| formula | space group | method | result |
|---|---|---|---|
| La3ScAs5 | P63/mcm | PBE | theoretical density 6.42 g/cm^3; cohesive energy Ec 4.82 eV per atom; DOS(EF) 0.29 per eV per atom |
| CaLaAu₂Pb₂ | #115 | r2SCAN | theoretical density 9.60 g/cm^3; energy relative to the most stable decomposition products 20 meV per atom; cohesive energy Ec 3.83 eV per atom; DOS(EF) 0.50 per eV per atom |
| CoO2 | I4/m | r2SCAN | theoretical density 4.86 g/cm^3; cohesive energy Ec 4.56 eV per atom |
| LuCl₂ | #136 | r2SCAN | theoretical density 5.34 g/cm^3; energy relative to the most stable decomposition products 246 meV per atom; cohesive energy Ec 4.34 eV per atom; DOS(EF) 0.49 per eV per atom |